Computed values

Crystal	Case	Functional	Remark	Binding energy of S relative to a free S atom (positive if bound), charge state +1 before and after binding [eV]	S BE w.r.t. isolated atom (Fermi level at GaN VB maximum, positive = bound) [eV]	E_bind(S) (isolated-atom reference, exothermic positive, E_F at midgap of GaN) [eV]	Binding energy with respect to free atomic sulfur for a Fermi level at the GaN conduction-band edge (positive means favourable) [eV]
S-decorated V_N near the interface between Si3N4 and the polar GaN surfaces	1.2 Å into the amorphous Si3N4 from interface 1, the Ga face, (0001), of GaN against Si3N4	HISS	one site in one model; not checked against measurements	5.69	3.18	5.69	4.08